Crystal; Space group; Case; Functional; Remark; Specific surface energy [J/m²]
Co2NiSi6(001) surface; No. 71; 11.2 Å film; WC; doubtful: it includes the strain energy of another functional's geometry; 1.96
Cs2LiVS4; Fddd; (100) surface, 7.3 Å film; DFT-PBEsol; -; 0.83